Task: estimate the r2SCAN+rVV10 result for ordered Sc2Te2.5Se0.5 (C2/m, #12) (temperature: 600 K).
Answer: 50% quantile of the κL-weighted phonon frequency distribution 40 cm⁻¹ and 90% quantile of the κL-weighted phonon frequency distribution 102 cm⁻¹

Q: What does HSE06 with spin–orbit coupling give for n-type carriers in cubic BN?
A: The max. power factor/τ (T = 300 K) is 9.0 ×10¹⁰ W/(m K² s), the max. power factor/τ (T = 600 K) is 25 ×10¹⁰ W/(m K² s) and the max. power factor/τ (T = 900 K) is 46 ×10¹⁰ W/(m K² s).

Q: What does r2SCAN+U give for La2CrSbO7 (Imma, #74) (temperature: 300 K)?
A: The a-axis phonon thermal conductivity κph is 3.9 W/m·K, the κ_lat (b axis) is 4.5 W/m·K and the κL,c is 4.4 W/m·K.

Q: What does r2SCAN give for InF2 (C2/m)?
A: The highest phonon frequency ω_max is 491 cm⁻¹, the highest zone-center longitudinal optical phonon frequency is 490 cm⁻¹, the average phonon wavenumber is 226 cm⁻¹, the Debye temperature from the mean phonon frequency is 433 K, the largest frequency gap in the phonon band structure is 0 cm⁻¹ and the phonon zero-point energy EZP is 42.0 meV/atom.

Q: What does HSE06 give for Sr2Ca2BiSbO (I4mm)?
A: The ε∞ is 7.62, the optical refractive index is 2.76, the optical birefringence is 0.109, the below-bandgap Fresnel reflectance is 0.219 and the electronic part of the polarisability (αel) is 32.0 Å³ per formula unit.

Q: What does HSE06 with spin–orbit coupling give for Na2AuAs (sodium gold arsenide) (Cmcm, #63)?
A: The thermoelectric power of the undoped crystal at 600 K is -213 μV/K and the thermoelectric power of the undoped crystal at 900 K is -178 μV/K.

Q: What does r2SCAN give for MgInF5 (magnesium indium fluoride) (C2/c, #15)?
A: The dimensionless Fröhlich hole–LO-phonon coupling strength is 12 and the Fröhlich coupling constant αe is 4.3.

Q: What does r2SCAN with spin–orbit coupling give for electrons in FePTe (P21/c) (remark: The undoped crystal's own electrons and holes change the coefficient by 10 μV/K or more up to 10¹⁹ per cm³ at 900 K, and the second set's often at heavier doping and lower temperature too. Those values hang on the gap, and on giving electrons and holes the same relaxation time. r2SCAN usually makes a gap too narrow)?
A: The Seebeck coefficient at 600 K and a carrier concentration of 1e+18 cm⁻³ is -820 μV/K, the Seebeck coefficient at 600 K and a carrier concentration of 1e+19 cm⁻³ is -624 μV/K, the Seebeck coefficient at 600 K and a carrier concentration of 1e+20 cm⁻³ is -426 μV/K and the Seebeck coefficient at 600 K and a carrier concentration of 1e+21 cm⁻³ is -232 μV/K.